| Crystal | Space group | Method | Result |
|---|---|---|---|
| ThS₂Br₂ | C2/m | r2SCAN+rVV10 | density of states effective mass of holes 8.5 m_0; 300 K effective density of valence-band states NV 6.2e+20 per cm³; energy offset between the first and second valence bands 0.37 eV |
| Sr2PdAu7 | P-4m2 | DFT-r2SCAN | dNN(Au–Au) 2.66 Å; closest Pd–Au contact distance 2.77 Å; closest Sr–Au contact distance 3.19 Å |
| La₂GeSi₂ | Cmcm | DFT-r2SCAN | average Bader volume of La 24.1 Å3; average Bader volume of Ge 27.6 Å3; average Bader volume of Si 21.8 Å3 |
| BaPdPt₂Ga₄ | R3̄m | DFT-r2SCAN | barium 5d density of states at the Fermi energy per eV per barium atom 0.28; palladium 4d density of states at the Fermi energy per eV per palladium atom 0.16; platinum 5d density of states at the Fermi energy per eV per platinum atom 0.20; gallium 4s density of states at the Fermi energy per eV per gallium atom 0.058; gallium 4p density of states at the Fermi energy per eV per gallium atom 0.22 |
| K3Yb(SO4)3 | Cc | DFT-r2SCAN | average Bader volume of K 20.3 Å3; average Bader volume of Yb 12.2 Å3; average Bader volume of S 3.5 Å3; average Bader volume of O 16.8 Å3 |
| RbRhIO₆ | P312 | DFT-r2SCAN | O quadrupolar coupling magnitude 8.33 MHz; highest ν_NQR(O) 2.22 MHz |
| ZrFe2P2 | I4/mmm | DFT-r2SCAN | main component Vzz of the EFG tensor at Zr -3.75 ×10²¹ V/m²; zirconium electric field gradient (EFG) asymmetry parameter 0.00; Zr quadrupolar coupling magnitude 15.9 MHz; highest ν_NQR(Zr) 4.78 MHz; main component Vzz of the EFG tensor at Fe 0.33 ×10²¹ V/m²; iron electric field gradient (EFG) asymmetry parameter 0.00 |
| CsTlGeO₂Se | P1̄ | r2SCAN+rVV10 | closest Ge–O contact distance 1.72 Å; closest Ge–Se contact distance 2.29 Å; closest Tl–O contact distance 2.48 Å; closest Cs–O contact distance 3.07 Å |